compound  symmetry  system  theory  remark  E_strained − E_unstrained [meV atom⁻¹]  average in-plane stress (tensile positive) [GPa]
Mo1 Se4 Zr1  P-6m2, no. 187  (0001) biaxial strain, ε = -1%  GFN1-xTB (tight binding)  doubtful: it relaxed to a cell whose proportions differ from the given one's by over 8%  2.029  -1.531